Relaxed structures from a DFT study of Mo on In's site in InAl3P4 (P-43m)

They can include metastable forms and reference structures, such as a clean host or a free molecule. Learned potentials proposed many of the starting structures, and made any amorphous part.

A periodic cell (Al36In11MoP48, charge +2, atomic moments summing to 0.9 μB), relaxed in r2SCAN:
96
Lattice="5.5794 11.1589 5.5794 5.5794 5.5794 -11.1589 -5.5794 11.1589 -5.5794" pbc="T T T"
Al 2.802 11.149 -13.932
Al 0.056 13.953 -13.933
Al 2.795 16.695 -13.94
P 4.118 12.627 -12.618
P 1.458 15.296 -12.588
Al -2.773 13.967 -11.175
Al 2.787 19.526 -11.155
In 5.576 22.314 -11.16
Al 2.778 8.385 -11.101
In 0.003 11.184 -11.147
Al 2.802 13.951 -11.144
In 0.001 16.751 -11.134
P 4.132 9.726 -9.705
P 1.462 12.627 -9.688
P -1.458 15.285 -9.703
P 4.122 15.299 -9.694
P 1.462 18.203 -9.696
P 7.057 18.203 -9.676
P 4.125 20.863 -9.706
P 7.041 23.76 -9.695
Al 2.783 5.641 -8.359
Al 5.532 8.382 -8.357
Al -2.784 11.223 -8.378
Al 2.788 11.168 -8.356
Al 0.011 13.971 -8.367
Al 5.572 13.952 -8.378
Al 2.783 16.746 -8.358
Al 0.005 19.534 -8.368
Al 5.571 19.529 -8.362
Al 2.791 22.317 -8.381
Al -0.014 8.389 -8.348
P 7.037 9.682 -7.053
P 4.128 23.794 -7.066
P 4.122 7.044 -7.019
P 1.457 9.707 -7.032
P -1.444 12.624 -7.037
P 4.122 12.63 -7.039
P 1.455 15.296 -7.017
P 7.013 15.302 -7.031
P 4.106 18.216 -7.03
P 7.042 20.844 -7.022
P 1.458 20.872 -7.038
P 9.809 18.12 -6.911
In 0.016 5.596 -5.577
Al 2.79 8.389 -5.565
Mo -5.575 11.152 -5.573
In 0.022 11.175 -5.579
In 5.58 11.167 -5.596
Al -2.777 13.966 -5.625
Al 2.791 13.955 -5.574
Al 8.356 13.95 -5.631
In -0.015 16.753 -5.576
In 5.552 16.757 -5.578
Al 2.768 19.537 -5.573
Al -2.773 8.369 -5.521
P -4.225 12.552 -4.238
P 9.796 15.361 -4.226
P 1.465 7.045 -4.117
P -1.432 9.718 -4.121
P 4.14 9.713 -4.124
P 1.462 12.625 -4.118
P 7.06 12.632 -4.14
P -1.469 15.268 -4.125
P 4.12 15.295 -4.122
P 1.442 18.218 -4.09
P 7.012 18.205 -4.113
P 4.089 20.877 -4.102
Al 0.055 2.8 -2.8
Al 2.799 5.587 -2.792
Al 0.012 8.372 -2.777
Al 2.799 11.165 -2.798
Al 0.002 13.947 -2.795
Al 5.58 13.953 -2.812
Al 2.78 16.739 -2.784
Al -0.055 19.536 -2.801
P 4.119 7.05 -1.459
P 1.462 9.72 -1.458
P -1.479 12.623 -1.48
P 4.123 12.634 -1.471
P 1.449 15.284 -1.454
P 7.052 15.292 -1.492
P -1.463 18.186 -1.463
P 1.452 4.143 -1.45
P 4.096 18.211 -1.446
P 1.365 20.941 -1.344
In 0.002 5.611 0.001
Al 2.779 8.372 -0.01
In -0.004 11.155 -0.003
In 5.578 11.175 -0.029
Al 2.79 13.947 -0.008
P 4.125 9.722 1.431
P 7.041 12.625 1.432
P 1.463 7.046 1.463
P 4.131 15.257 1.468
Al 2.777 5.568 2.776
Al 2.783 11.115 2.782

A periodic cell (Al18In5MoP24, charge +2, net moment 1 μB), relaxed in HSE06 with forces of up to 0.14 eV/Å left:
48
Lattice="-5.5794 -5.5794 5.5794 -5.5794 5.5794 5.5794 -5.5794 0 -11.1589" pbc="T T T"
Al -8.357 0.064 -8.374
P -7.04 1.468 -7.008
P -9.822 4.207 -6.906
Al -8.34 -2.779 -5.652
In -5.57 0 -5.552
Al -8.357 2.799 -5.525
P -9.804 -4.182 -4.257
P -7.05 -1.483 -4.144
P -12.629 -1.435 -4.106
P -9.69 1.438 -4.132
Al -11.206 -2.786 -2.779
Al -8.353 -0.017 -2.795
Al -2.783 -0.05 -2.795
Al -11.085 2.8 -2.802
Al -5.568 2.774 -2.782
P -7.055 -4.128 -1.507
P -9.684 -1.496 -1.491
P -4.146 -1.449 -1.464
P -7.029 1.441 -1.459
P -12.582 1.475 -1.498
P -9.699 4.139 -1.445
Al -8.362 -2.819 -0.011
In -11.124 -0.009 -0.042
In -5.594 -0.008 0.018
Al -8.36 2.778 -0.011
P -12.576 -1.446 1.443
P -9.693 1.442 1.437
P -7.024 4.143 1.424
P -9.67 -4.13 1.484
P -7.036 -1.496 1.465
P -4.142 1.479 1.478
Al -5.52 -2.787 2.758
Al -13.941 -0.051 2.773
Al -8.369 -0.018 2.77
Al -11.157 2.775 2.757
Al -5.641 2.802 2.78
P -9.672 -1.484 4.117
P -4.095 -1.44 4.086
P -7.035 1.438 4.109
P -6.92 -4.186 4.24
In -11.151 -0.002 5.524
Al -8.368 2.794 5.506
Mo -5.576 -5.555 5.577
Al -8.382 -2.778 5.63
In -5.571 0.006 5.566
P -6.913 4.202 6.894
P -9.688 1.463 6.99
Al -8.367 0.063 8.354

A periodic cell (Al18In5MoP24, charge +1, net moment 2 μB), relaxed in HSE06:
48
Lattice="-5.5794 -5.5794 5.5794 -5.5794 5.5794 5.5794 -5.5794 0 -11.1589" pbc="T T T"
Al -8.361 0.042 -8.374
P -7.049 1.477 -7.017
Al -8.37 -2.79 -5.62
In -5.586 0.002 -5.566
Al -8.378 2.81 -5.546
P -9.783 -4.191 -4.206
P -7.051 -1.477 -4.134
P -9.699 1.447 -4.127
Al -11.192 -2.79 -2.795
Al -8.365 -0.012 -2.792
Al -2.78 -0.025 -2.783
Al -11.119 2.809 -2.807
Al -5.573 2.777 -2.784
P -7.05 -4.133 -1.481
P -9.698 -1.484 -1.476
P -4.139 -1.452 -1.462
P -7.034 1.444 -1.454
P -12.597 1.48 -1.482
P -9.703 4.135 -1.447
Al -8.367 -2.81 -0.002
In -11.146 -0.003 -0.027
In -5.583 -0.003 0.017
Al -8.367 2.784 -0.004
P -1.379 -1.37 1.374
P -9.699 1.444 1.448
P -7.032 4.135 1.44
P -9.686 -4.134 1.472
P -12.593 -1.45 1.453
P -7.034 -1.481 1.467
P -4.139 1.482 1.478
Al -5.545 -2.791 2.787
Al -13.954 -0.026 2.774
Al -8.37 -0.013 2.785
Al -11.163 2.777 2.776
Al -5.616 2.812 2.801
P -9.684 -1.478 4.127
P -4.107 -1.439 4.103
P -7.038 1.448 4.119
P -6.952 -4.193 4.202
Al -8.359 2.808 5.54
Mo -5.582 -5.566 5.583
Al -8.364 -2.79 5.613
In -11.149 0.001 5.556
In -5.578 0.003 5.574
P -7.05 -1.436 7.049
P -9.688 1.475 7.013
Al -8.375 0.043 8.369
P -9.784 -1.364 9.785

A periodic cell (Al18In5MoP24, net moment 3 μB), relaxed in HSE06:
48
Lattice="-5.5794 -5.5794 5.5794 -5.5794 5.5794 5.5794 -5.5794 0 -11.1589" pbc="T T T"
P -7.039 1.465 -7.032
Al -8.381 -2.814 -5.609
In -5.579 0.003 -5.577
Al -8.363 2.82 -5.584
P -9.764 -4.214 -4.234
P -7.052 -1.469 -4.145
P -12.605 -1.448 -4.13
P -9.701 1.476 -4.137
Al -11.165 -2.831 -2.837
Al -5.59 -2.789 -2.8
Al -13.919 0.03 -2.811
Al -8.369 0.005 -2.806
Al -2.777 -0.005 -2.764
Al -11.153 2.838 -2.824
P -7.051 -4.126 -1.475
P -9.7 -1.482 -1.495
P -4.142 -1.452 -1.456
P -12.583 1.479 -1.484
P -7.03 1.451 -1.455
P -9.698 4.136 -1.46
P -15.26 -1.356 -1.44
Al -8.367 -2.788 -0.003
In -11.141 -0.004 -0.033
In -5.588 -0.005 0.025
Al -8.368 2.791 -0.004
P -12.591 -1.45 1.448
P -1.476 -1.355 1.435
P -9.685 -4.127 1.467
P -7.031 -1.482 1.487
P -9.702 1.452 1.451
P -4.151 1.481 1.479
P -7.038 4.137 1.452
Al -11.146 -2.789 2.792
Al -5.571 -2.832 2.832
Al -13.957 -0.006 2.756
Al -8.365 0.002 2.798
Al -2.818 0.028 2.805
Al -5.585 2.839 2.817
P -9.684 -1.469 4.137
P -4.131 -1.45 4.126
P -7.037 1.478 4.131
P -6.974 -4.214 4.23
Al -8.354 -2.811 5.603
In -11.156 0.003 5.568
In -5.579 0.008 5.574
Al -8.373 2.82 5.581
Mo -5.578 5.498 5.577
P -9.7 1.464 7.027

A periodic cell (Al18In5MoP24, charge -1), relaxed in HSE06:
48
Lattice="-5.5794 -5.5794 5.5794 -5.5794 5.5794 5.5794 -5.5794 0 -11.1589" pbc="T T T"
Al -8.343 -0.007 -8.393
P -7.044 1.473 -7.039
Al -8.397 -2.811 -5.58
In -5.583 0.005 -5.596
Al -8.397 2.819 -5.601
P -9.783 -4.207 -4.218
P -7.04 -1.459 -4.137
P -9.705 1.46 -4.129
Al -11.147 -2.818 -2.829
Al -5.583 -2.79 -2.794
Al -8.374 -0.001 -2.801
Al -2.76 0.018 -2.761
Al -11.176 2.821 -2.823
P -7.044 -4.133 -1.466
P -9.707 -1.465 -1.467
P -4.119 -1.462 -1.465
P -7.032 1.448 -1.456
P -12.614 1.471 -1.473
P -9.697 4.124 -1.463
P -15.361 -1.362 -1.375
Al -8.368 -2.793 -0.003
In -11.171 0 -0.016
In -5.558 0 0.007
Al -8.366 2.797 -0.001
P -1.377 -1.366 1.37
P -9.695 -4.133 1.457
P -12.615 -1.459 1.458
P -7.028 -1.461 1.456
P -9.702 1.449 1.452
P -4.12 1.472 1.467
P -7.037 4.127 1.46
Al -11.154 -2.789 2.786
Al -5.589 -2.814 2.821
Al -13.978 0.015 2.755
Al -8.361 -0.001 2.795
Al -5.56 2.822 2.818
P -9.694 -1.462 4.13
P -4.114 -1.45 4.111
P -7.033 1.463 4.124
P -6.95 -4.208 4.211
Mo -5.58 -5.576 5.58
Al -8.335 -2.814 5.572
In -11.152 0.004 5.586
In -5.577 -0.004 5.573
Al -8.342 2.816 5.598
P -7.039 -1.45 7.04
P -9.697 1.47 7.036
Al -8.391 -0.006 8.385

A periodic cell (Al18In5MoP24, charge +3), relaxed in HSE06:
48
Lattice="-5.5794 -5.5794 5.5794 -5.5794 5.5794 5.5794 -5.5794 0 -11.1589" pbc="T T T"
P -6.907 -1.321 -9.827
Al -8.39 0.099 -8.34
P -7.049 1.484 -6.993
Al -8.33 -2.761 -5.655
Mo -11.16 -5.552 -5.576
In -5.59 -0.005 -5.54
Al -8.353 2.79 -5.488
P -9.821 -4.219 -4.236
P -7.054 -1.49 -4.124
P -9.698 1.431 -4.122
Al -11.228 -2.76 -2.755
Al -2.821 -0.065 -2.812
Al -8.356 -0.024 -2.781
Al -11.061 2.787 -2.775
Al -5.579 2.764 -2.777
P -7.045 -4.131 -1.487
P -9.683 -1.501 -1.479
P -4.159 -1.443 -1.451
P -7.041 1.441 -1.452
P -12.582 1.483 -1.486
P -9.705 4.151 -1.433
Al -8.368 -2.831 -0.002
In -11.116 -0.008 -0.035
In -5.615 -0.008 0.024
Al -8.366 2.773 -0.002
P -12.573 -1.439 1.444
P -9.694 1.441 1.445
P -7.03 4.155 1.425
P -9.691 -4.132 1.481
P -7.049 -1.5 1.471
P -4.158 1.484 1.481
Al -5.508 -2.762 2.748
Al -13.914 -0.065 2.805
Al -8.378 -0.024 2.772
Al -11.159 2.763 2.768
Al -5.675 2.789 2.767
P -9.679 -1.493 4.114
P -4.102 -1.437 4.099
P -7.037 1.43 4.115
P -6.916 -4.224 4.236
In -11.141 -0.006 5.529
Al -8.381 2.786 5.483
In -5.575 0.009 5.573
Al -8.405 -2.76 5.651
P -9.689 1.48 6.992
P -7.052 -1.43 7.052
Al -8.344 0.098 8.332
P -9.838 -1.316 9.826

A periodic cell (Al18In5MoP24, charge -3), relaxed in HSE06 with forces of up to 0.12 eV/Å left:
48
Lattice="-5.5794 -5.5794 5.5794 -5.5794 5.5794 5.5794 -5.5794 0 -11.1589" pbc="T T T"
P -9.684 -1.443 -7.027
P -7.033 1.473 -7.039
Al -8.421 -2.85 -5.568
In -11.15 0.016 -5.579
In -5.564 0.017 -5.583
Al -8.387 2.823 -5.61
Mo -11.158 5.49 -5.57
P -9.792 -4.253 -4.252
P -7.049 -1.444 -4.152
P -12.607 -1.439 -4.118
P -9.684 1.474 -4.115
Al -11.139 -2.863 -2.878
Al -5.593 -2.744 -2.786
Al -13.951 0.029 -2.757
Al -8.36 0.006 -2.785
Al -11.18 2.831 -2.833
Al -2.756 0.042 -2.728
P -7.04 -4.104 -1.453
P -9.723 -1.465 -1.481
P -12.588 1.479 -1.458
P -7.019 1.485 -1.459
P -9.69 4.138 -1.475
P -4.117 -1.455 -1.444
P -15.295 -1.334 -1.399
Al -8.355 -2.727 0.002
In -11.14 0.009 -0.004
In -5.569 0.008 0.013
Al -8.358 2.833 0.003
P -1.428 -1.342 1.414
P -9.671 -4.098 1.459
P -12.6 -1.45 1.454
P -6.989 -1.466 1.488
P -9.691 1.486 1.469
P -4.133 1.486 1.473
P -7.036 4.141 1.485
Al -13.963 0.041 2.742
Al -11.127 -2.743 2.79
Al -8.351 0.002 2.793
Al -2.771 0.029 2.766
Al -5.544 2.839 2.85
Al -5.575 -2.859 2.892
P -7.046 1.48 4.131
P -9.665 -1.451 4.154
P -6.927 -4.249 4.261
Al -8.294 -2.844 5.579
In -11.151 0.006 5.587
Al -8.34 2.824 5.628
P -9.695 1.468 7.051

A periodic cell (Al18In5MoP24, charge -3, net moment 4 μB), relaxed in HSE06:
48
Lattice="-5.5794 -5.5794 5.5794 -5.5794 5.5794 5.5794 -5.5794 0 -11.1589" pbc="T T T"
P -7.023 -1.417 -9.702
Al -8.339 0.011 -8.394
P -9.69 -1.442 -7.033
P -7.025 1.462 -7.032
Al -8.413 -2.826 -5.565
In -11.146 0.009 -5.579
In -5.56 0.01 -5.583
Al -8.394 2.821 -5.611
Mo -11.157 5.539 -5.569
P -9.726 -4.154 -4.151
P -12.603 -1.437 -4.12
P -7.029 -1.445 -4.139
P -9.692 1.473 -4.119
Al -11.142 -2.829 -2.84
Al -5.576 -2.748 -2.778
Al -13.96 0.008 -2.755
Al -8.358 0.004 -2.789
Al -2.746 0.034 -2.753
Al -11.183 2.821 -2.823
P -9.707 -1.448 -1.461
P -7.021 1.474 -1.453
P -9.695 4.13 -1.467
P -7.027 -4.109 -1.446
P -15.276 -1.411 -1.442
P -4.097 -1.446 -1.448
P -12.602 1.465 -1.442
Al -8.356 -2.741 0.006
In -11.152 -0.001 0.005
In -5.563 0.001 0
Al -8.36 2.826 0.005
P -9.689 -4.107 1.456
P -12.619 -1.443 1.458
P -7.005 -1.443 1.472
P -9.697 1.472 1.462
P -4.121 1.469 1.456
P -7.026 4.132 1.474
Al -5.575 -2.829 2.85
Al -11.144 -2.748 2.785
Al -13.971 0.035 2.764
Al -8.358 0.002 2.8
Al -5.539 2.827 2.838
P -9.688 -1.448 4.146
P -7.031 1.475 4.134
P -6.993 -4.152 4.162
Al -8.306 -2.824 5.576
In -11.155 0.004 5.589
Al -8.328 2.821 5.625
P -9.697 1.459 7.045

A periodic cell (Al18In5MoP24, charge -2, net moment 1 μB), relaxed in HSE06:
48
Lattice="-5.5794 -5.5794 5.5794 -5.5794 5.5794 5.5794 -5.5794 0 -11.1589" pbc="T T T"
P -7.042 1.467 -7.045
Al -8.422 -2.842 -5.577
In -5.582 0.008 -5.597
Al -8.394 2.821 -5.617
P -9.795 -4.238 -4.238
P -7.053 -1.457 -4.151
P -9.701 1.47 -4.129
Al -11.145 -2.848 -2.861
Al -5.595 -2.771 -2.793
Al -13.965 0.002 -2.769
Al -8.373 0.005 -2.802
Al -11.188 2.827 -2.829
Al -2.757 0.032 -2.749
P -7.047 -4.122 -1.461
P -9.716 -1.466 -1.481
P -4.122 -1.462 -1.462
P -12.605 1.468 -1.468
P -7.026 1.462 -1.462
P -9.697 4.128 -1.471
P -15.325 -1.352 -1.401
Al -8.366 -2.765 -0.002
In -11.162 -0.001 -0.016
In -5.565 0 0.009
Al -8.367 2.807 -0.005
P -1.411 -1.355 1.395
P -9.689 -4.122 1.453
P -12.612 -1.459 1.455
P -7.014 -1.465 1.472
P -9.705 1.464 1.456
P -4.13 1.472 1.467
P -7.043 4.129 1.465
Al -13.978 0.03 2.743
Al -11.141 -2.771 2.784
Al -8.361 0.003 2.794
Al -2.771 0 2.762
Al -5.552 2.83 2.826
Al -5.587 -2.848 2.855
P -9.682 -1.459 4.141
P -4.118 -1.45 4.119
P -7.041 1.472 4.125
P -6.94 -4.236 4.231
Al -8.313 -2.84 5.57
In -11.155 0.004 5.585
In -5.579 -0.003 5.574
Al -8.345 2.821 5.615
Mo -5.58 5.525 5.577
P -7.037 -1.448 7.035
P -9.698 1.462 7.037

A periodic cell (Al18In5MoP24, charge -2, net moment 5 μB), relaxed in HSE06:
48
Lattice="-5.5794 -5.5794 5.5794 -5.5794 5.5794 5.5794 -5.5794 0 -11.1589" pbc="T T T"
P -7.033 1.454 -7.046
Al -8.409 -2.818 -5.568
In -5.574 0.009 -5.601
Al -8.398 2.812 -5.617
P -9.728 -4.14 -4.15
P -7.029 -1.448 -4.14
P -9.706 1.461 -4.133
Al -11.147 -2.82 -2.834
Al -5.583 -2.778 -2.786
Al -13.981 -0.022 -2.753
Al -8.376 0.003 -2.804
Al -2.747 0.029 -2.756
Al -11.189 2.812 -2.824
P -7.037 -4.126 -1.454
P -4.108 -1.457 -1.46
P -9.712 -1.449 -1.458
P -12.619 1.456 -1.453
P -7.032 1.455 -1.46
P -9.7 4.12 -1.469
Al -8.367 -2.775 -0.001
In -11.174 0.001 -0.005
In -5.56 0.002 -0.005
Al -8.369 2.8 -0.002
P -9.699 -4.126 1.449
P -4.118 1.457 1.448
P -12.625 -1.455 1.453
P -7.021 -1.446 1.451
P -9.706 1.455 1.455
P -7.034 4.122 1.461
Al -13.988 0.029 2.749
Al -2.754 -0.021 2.748
Al -11.156 -2.778 2.779
Al -5.588 -2.82 2.827
Al -8.36 0.003 2.798
Al -5.548 2.813 2.818
P -7.008 -4.14 4.144
P -9.706 -1.451 4.132
P -4.114 -1.45 4.113
P -7.031 1.461 4.128
P -4.148 4.144 4.146
Al -8.326 -2.818 5.563
In -11.159 0.008 5.591
In -5.576 -0.018 5.574
Al -8.338 2.811 5.613
Mo -5.58 5.578 5.577
P -7.04 -1.447 7.038
P -9.703 1.453 7.041
P -7.008 4.145 7.007

A periodic cell (Al18In5MoP24, charge -1, net moment 2 μB), relaxed in HSE06:
48
Lattice="-5.5794 -5.5794 5.5794 -5.5794 5.5794 5.5794 -5.5794 0 -11.1589" pbc="T T T"
P -9.703 -1.451 -7.027
P -7.045 1.478 -7.049
Al -8.401 -2.834 -5.59
In -5.587 0.007 -5.598
Al -8.38 2.824 -5.597
P -9.779 -4.228 -4.239
P -7.051 -1.467 -4.148
P -9.702 1.472 -4.133
Al -11.147 -2.833 -2.858
Al -5.595 -2.787 -2.794
Al -13.935 0.014 -2.791
Al -8.372 0.003 -2.805
Al -11.175 2.833 -2.828
Al -2.772 0.023 -2.75
P -7.044 -4.129 -1.456
P -9.71 -1.47 -1.484
P -4.134 -1.458 -1.462
P -12.591 1.472 -1.471
P -7.031 1.458 -1.46
P -9.694 4.137 -1.472
P -15.281 -1.359 -1.428
Al -8.367 -2.775 -0.002
In -11.153 -0.002 -0.019
In -5.575 0 0.012
Al -8.367 2.803 -0.005
P -9.692 -4.13 1.449
P -1.457 -1.362 1.422
P -12.6 -1.456 1.454
P -7.021 -1.469 1.476
P -9.701 1.46 1.454
P -4.143 1.475 1.469
P -7.045 4.138 1.464
Al -13.963 0.022 2.743
Al -11.141 -2.786 2.786
Al -8.362 0.002 2.798
Al -2.802 0.011 2.784
Al -5.563 2.836 2.822
Al -5.587 -2.833 2.852
P -9.683 -1.469 4.14
P -7.037 1.474 4.126
P -6.955 -4.228 4.234
Al -8.332 -2.832 5.584
In -11.148 0.005 5.587
In -5.58 0 5.575
Al -8.358 2.823 5.593
Mo -5.579 5.493 5.579
P -7.032 -1.449 7.025
P -9.695 1.476 7.042

A periodic cell (Al18In5MoP24, charge -1, net moment 4 μB), relaxed in HSE06 with forces of up to 0.11 eV/Å left:
48
Lattice="-5.5794 -5.5794 5.5794 -5.5794 5.5794 5.5794 -5.5794 0 -11.1589" pbc="T T T"
P -7.065 1.474 -7.029
Al -8.394 -2.849 -5.578
In -5.604 0.002 -5.604
Al -8.395 2.852 -5.596
P -9.701 -4.218 -4.126
P -7.05 -1.466 -4.146
P -9.71 1.482 -4.133
Al -11.148 -2.846 -2.823
Al -5.6 -2.79 -2.786
Al -8.374 0.008 -2.811
Al -2.802 0.004 -2.804
Al -11.173 2.851 -2.819
P -9.71 -1.459 -1.481
P -4.135 -1.454 -1.47
P -12.589 1.461 -1.479
P -7.03 1.457 -1.467
P -9.694 4.127 -1.451
P -7.023 -4.13 -1.424
Al -8.369 -2.771 -0.001
In -11.151 0 -0.013
In -5.577 0 0.005
Al -8.368 2.786 -0.003
P -9.715 -4.132 1.421
P -7.043 4.129 1.444
P -7.022 -1.458 1.473
P -12.6 -1.449 1.461
P -1.457 -1.354 1.454
P -9.704 1.459 1.464
P -4.146 1.464 1.474
Al -11.139 -2.789 2.778
Al -5.586 -2.847 2.817
Al -13.934 0.004 2.8
Al -8.361 0.006 2.803
Al -2.814 -0.001 2.807
Al -5.566 2.853 2.814
P -7.03 -4.222 4.122
P -9.683 -1.471 4.137
P -4.139 -1.478 4.138
P -7.03 1.484 4.126
Al -8.338 -2.85 5.572
In -11.132 -0.002 5.592
In -5.579 0.003 5.574
Al -8.343 2.85 5.592
Mo -5.578 5.57 5.579
P -7.015 -1.476 7.015
P -9.675 1.47 7.021
Al -8.342 -0.001 8.344
P -9.701 -1.352 9.698

A periodic cell (Al18In5MoP24, net moment 1 μB), relaxed in HSE06:
48
Lattice="-5.5794 -5.5794 5.5794 -5.5794 5.5794 5.5794 -5.5794 0 -11.1589" pbc="T T T"
Al -8.338 0.015 -8.398
P -7.03 1.464 -7.037
Al -8.373 -2.8 -5.606
In -5.567 0.002 -5.584
Al -8.378 2.805 -5.588
P -9.775 -4.192 -4.223
P -7.037 -1.465 -4.145
P -9.694 1.45 -4.135
Al -11.162 -2.806 -2.819
Al -8.361 -0.006 -2.803
Al -2.76 -0.01 -2.771
Al -11.143 2.809 -2.821
P -7.049 -4.132 -1.487
P -9.697 -1.472 -1.48
P -4.124 -1.463 -1.468
P -7.024 1.446 -1.461
P -12.601 1.469 -1.483
P -9.694 4.127 -1.466
Al -8.363 -2.799 -0.011
In -11.154 -0.004 -0.029
In -5.565 -0.004 0.006
Al -8.359 2.79 -0.01
P -12.601 -1.461 1.444
P -9.696 1.448 1.439
P -7.028 4.128 1.446
P -9.677 -4.132 1.466
P -7.027 -1.472 1.454
P -4.123 1.472 1.465
Al -13.964 -0.01 2.749
Al -11.146 -2.794 2.786
Al -5.562 -2.804 2.795
Al -8.362 -0.007 2.78
Al -11.159 2.784 2.771
Al -5.583 2.809 2.804
P -9.684 -1.467 4.122
P -4.1 -1.444 4.096
P -7.035 1.451 4.116
P -6.949 -4.19 4.2
P -4.201 4.2 4.202
Mo -5.576 -5.57 5.571
Al -8.348 -2.801 5.585
In -11.154 0.001 5.558
In -5.571 -0.003 5.566
Al -8.349 2.806 5.57
P -6.947 4.198 6.941
P -7.043 -1.441 7.041
P -9.695 1.461 7.017
Al -8.385 0.015 8.376

A periodic cell (Al18In5MoP24, charge +2, net moment 1 μB), relaxed in DD-RSH-CAM:
48
Lattice="-5.5794 -5.5794 5.5794 -5.5794 5.5794 5.5794 -5.5794 0 -11.1589" pbc="T T T"
Al -8.361 0.069 -8.364
P -7.036 1.474 -7.009
P -9.813 4.204 -6.914
Al -8.338 -2.776 -5.648
In -5.57 -0.003 -5.553
Al -8.358 2.795 -5.523
P -9.8 -4.185 -4.256
P -7.048 -1.481 -4.139
P -12.628 -1.439 -4.108
P -9.689 1.438 -4.125
Al -11.201 -2.782 -2.779
Al -2.791 -0.05 -2.799
Al -8.352 -0.019 -2.791
Al -11.086 2.799 -2.798
Al -5.57 2.773 -2.781
P -7.051 -4.126 -1.504
P -9.682 -1.495 -1.485
P -4.144 -1.454 -1.465
P -7.033 1.443 -1.458
P -12.59 1.478 -1.499
P -9.695 4.14 -1.451
Al -8.361 -2.82 -0.01
In -11.127 -0.006 -0.042
In -5.592 -0.006 0.016
Al -8.361 2.781 -0.011
P -12.577 -1.451 1.441
P -9.69 1.444 1.437
P -7.028 4.143 1.427
P -9.674 -4.126 1.481
P -7.038 -1.493 1.462
P -4.139 1.481 1.479
Al -5.526 -2.785 2.756
Al -13.932 -0.051 2.775
Al -8.37 -0.02 2.768
Al -11.156 2.774 2.756
Al -5.64 2.802 2.777
P -9.673 -1.484 4.114
P -4.095 -1.447 4.083
P -7.035 1.438 4.104
P -6.925 -4.188 4.239
In -11.15 -0.004 5.526
Al -8.366 2.792 5.504
Mo -5.577 -5.564 5.577
Al -8.385 -2.775 5.628
In -5.569 0.007 5.566
P -6.922 4.2 6.904
P -9.69 1.47 6.991
Al -8.364 0.066 8.344

A periodic cell (Al18In5MoP24, charge +1, net moment 2 μB), relaxed in DD-RSH-CAM:
48
Lattice="-5.5794 -5.5794 5.5794 -5.5794 5.5794 5.5794 -5.5794 0 -11.1589" pbc="T T T"
Al -8.359 0.042 -8.376
P -7.053 1.48 -7.018
Al -8.371 -2.791 -5.62
In -5.586 0.002 -5.566
Al -8.38 2.812 -5.545
P -9.785 -4.192 -4.207
P -7.055 -1.48 -4.132
P -9.697 1.448 -4.125
Al -11.193 -2.792 -2.797
Al -8.366 -0.012 -2.792
Al -2.778 -0.024 -2.781
Al -11.119 2.811 -2.809
Al -5.573 2.777 -2.783
P -7.053 -4.132 -1.483
P -9.695 -1.488 -1.48
P -4.137 -1.455 -1.465
P -7.036 1.445 -1.456
P -12.599 1.484 -1.486
P -9.701 4.133 -1.449
Al -8.367 -2.81 -0.002
In -11.146 -0.003 -0.029
In -5.583 -0.003 0.018
Al -8.367 2.784 -0.004
P -1.377 -1.369 1.373
P -9.697 1.446 1.45
P -7.034 4.134 1.441
P -9.684 -4.133 1.475
P -12.595 -1.452 1.455
P -7.036 -1.484 1.47
P -4.137 1.485 1.481
Al -5.545 -2.792 2.789
Al -13.956 -0.026 2.773
Al -8.37 -0.014 2.785
Al -11.164 2.776 2.775
Al -5.617 2.814 2.803
P -9.68 -1.482 4.125
P -4.103 -1.44 4.1
P -7.04 1.449 4.117
P -6.95 -4.194 4.204
Al -8.357 2.81 5.54
Mo -5.582 -5.566 5.583
Al -8.362 -2.792 5.613
In -11.148 0.001 5.555
In -5.578 0.002 5.574
P -9.685 1.478 7.014
P -7.053 -1.437 7.052
Al -8.377 0.043 8.371
P -9.785 -1.363 9.786

A periodic cell (Al18In5MoP24, net moment 3 μB), relaxed in DD-RSH-CAM:
48
Lattice="-5.5794 -5.5794 5.5794 -5.5794 5.5794 5.5794 -5.5794 0 -11.1589" pbc="T T T"
P -7.041 1.468 -7.032
Al -8.382 -2.814 -5.608
In -5.578 0.003 -5.578
Al -8.364 2.822 -5.585
P -9.766 -4.215 -4.237
P -12.605 -1.45 -4.129
P -7.054 -1.471 -4.143
P -9.7 1.479 -4.136
Al -11.164 -2.833 -2.839
Al -5.59 -2.789 -2.8
Al -13.916 0.031 -2.814
Al -8.369 0.005 -2.806
Al -2.775 -0.003 -2.761
Al -11.154 2.84 -2.825
P -7.054 -4.125 -1.478
P -9.697 -1.486 -1.498
P -4.139 -1.454 -1.459
P -12.586 1.482 -1.487
P -7.032 1.453 -1.457
P -9.695 4.133 -1.462
P -15.255 -1.354 -1.445
Al -8.367 -2.789 -0.003
In -11.142 -0.005 -0.035
In -5.587 -0.005 0.025
Al -8.368 2.792 -0.003
P -1.483 -1.355 1.441
P -9.682 -4.126 1.47
P -12.594 -1.451 1.451
P -7.034 -1.484 1.49
P -9.7 1.453 1.452
P -4.149 1.485 1.482
P -7.041 4.135 1.454
Al -11.147 -2.789 2.792
Al -5.573 -2.833 2.833
Al -13.96 -0.004 2.754
Al -8.364 0.003 2.8
Al -2.821 0.03 2.809
Al -5.583 2.842 2.819
P -9.681 -1.473 4.135
P -4.129 -1.453 4.124
P -7.039 1.481 4.129
P -6.97 -4.216 4.232
Al -8.352 -2.813 5.602
In -11.156 0.002 5.567
In -5.579 0.008 5.574
Al -8.373 2.821 5.582
Mo -5.579 5.489 5.579
P -9.698 1.467 7.028
